Computed values

We ran HSE on diffusion of interstitial silicon in AlAs in F-43m, No. 216 (zinc-blende, q = +2) (remark: At the highest saddle the closed shell isn't the lowest electronic state) and found that its migration barrier (in all three dimensions) is 1.41 eV.

When an aluminum-for-magnesium substitution in MgBeS2 in I-42d, No. 122 is calculated with r²SCAN with HSE06 band edges (remark: further charges may be stable), the unpaired electrons (charge +1) is 0.00 and the unpaired electrons (charge 0) is 1.

We ran r²SCAN on a neutral vacancy on the gallium sublattice in La2Au3Ga4Sn in P-4m2, No. 115 (Wyckoff position 2g (0, 0.5, 0.85), Ga-rich limit) and found that its formation energy is 0.75 eV.

When a chemically disordered alloy of V0.25Mo0.75P4 in C2/c, No. 15 is calculated with r²SCAN, the mixing energy is 1.0 meV/atom, the interaction parameter is 0.027 eV per shared site, the density is 4.26 g/cm³ and the volume above Vegard's law is -0.5 %.